DFT results

PBEsol predicts that B substituting for Ru in an off-center position in cubic RuAl in Pm-3m (remark: not checked against measurements) has a formation energy relative to the most stable B site in the extreme Ru-rich limit, where a native defect has zero formation energy of 2.61 eV, a formation energy relative to the most stable B site in the extreme Al-rich limit, where a native defect has zero formation energy of 0.89 eV and an E$_f$ − E$_f$,min for B sites at mid-range chemical potentials of 1.48 eV.